At the DFT-r2SCAN level, GeAs4O12 in Pbcn, No. 60 shows a bulk modulus of 65 GPa. According to DFT-r2SCAN, ZrPd6Zn intermetallic in P4/mmm, No. 123 has a bulk modulus of 175 GPa. According to r2SCAN+rVV10, GdSbTe3 in R3m, No. 160 has a bulk modulus of 31 GPa. According to DFT-r2SCAN, Cs2IrOCl5 in I4mm, No. 107 has a bulk modulus of 12 GPa. According to DFT-r2SCAN, Sc3SiS2 in Immm has a bulk modulus of 94 GPa. At the DFT-r2SCAN level, magnesium rhodium oxide (MgRh3O6) in P2/m, No. 10 shows a bulk modulus of 211 GPa. According to r2SCAN+rVV10, copper magnesium indium sulfide (CuMg2InS4) in I-42m, No. 121 has a bulk modulus of 68 GPa. At the DFT-r2SCAN level, barium bismuth oxide (Ba5Bi3O) in Fmmm, No. 69 shows a bulk modulus of 28 GPa. According to DFT-r2SCAN, YZrFe4 intermetallic in F-43m, No. 216 has a bulk modulus of 118 GPa. At the DFT-r2SCAN level, alpha-quartz-type GaAsO4 shows a bulk modulus of 36 GPa. According to r2SCAN+rVV10, Cu2BeGeTe4 in I-4, No. 82 has a bulk modulus of 60 GPa. At the DFT-r2SCAN level, Zr3In2N in P4132 shows a bulk modulus of 137 GPa.